Computed values

HISS gives a dangling bond on a Ge atom back-bonded to three O atoms near the interface between nitrided GeO2 and Ge(001) (5.1 Å into the amorphous GeO2 from interface 1, total charge 0, reaction: Ge• + HCl → Ge-Cl + H) (remark: one path at one site in one model; the released atom ends up bonded, not free; not checked against measurements) an energy of the initial state relative to the neutral dangling bond alone and HCl in the gas of 0.45 eV, an energy of the transition state relative to the neutral dangling bond alone and HCl in the gas of 1.37 eV and an energy of the final state relative to the neutral dangling bond alone and HCl in the gas of 0.06 eV. RPBE gives an unsaturated bond on a Ga atom bonded to three As atoms, close to the interface of HfO2 on GaAs(110) (1.0 Å into the GaAs from interface 2, the lower (110) face of GaAs against HfO2, total charge 0, reaction: Ga• + HCl → Ga-Cl + H) (remark: one path at one site in one model; the released atom ends up bonded, not free; not checked against measurements) an energy of the initial state relative to the neutral dangling bond alone and HCl in the gas of 1.91 eV, an energy of the transition state relative to the neutral dangling bond alone and HCl in the gas of 2.09 eV and an energy of the final state relative to the neutral dangling bond alone and HCl in the gas of 1.07 eV. HSE06 predicts that a dangling bond on a Ge atom bound to three Si atoms in the vicinity of the unstrained Si0.75Ge0.25(001)–SiO2 interface (0.5 Å into the Si0.75Ge0.25 from interface 2, total charge 0, reaction: Ge• + HCl → Ge-Cl + H) (remark: one path at one site in one model; the released atom ends up bonded, not free; not checked against measurements) has an energy of the initial state relative to the neutral dangling bond alone and HCl in the gas of 0.20 eV, an energy of the transition state relative to the neutral dangling bond alone and HCl in the gas of 1.16 eV and an energy of the final state relative to the neutral dangling bond alone and HCl in the gas of 0.32 eV. HSE06 predicts that a threefold-coordinated Si atom with one dangling bond and three Si neighbours, near the interface between HfSiO4 and Si(001) (0.6 Å into the Si from interface 1, the upper (001) face of Si against HfSiO4, total charge 0, reaction: among the atoms of Si• + HCl, a step that breaks Cl-H and forms Si-H) (remark: one path at one site in one model; not checked against measurements) has an energy of the initial state relative to the neutral dangling bond alone and HCl in the gas of 0.73 eV.